a Si dangling bond (backed by two Si and one Ge) with B in place of the Si near the interface of SiO2 on Si0.5Ge0.5(001) strained to Si (0.8 Å into the Si0.5Ge0.5 from interface 2) was studied in HSE06 (remark: one site in one model; this method missed its lab check), where its transition level above valence band of Si0.5Ge0.5 (0/-1) equals 0.42 eV.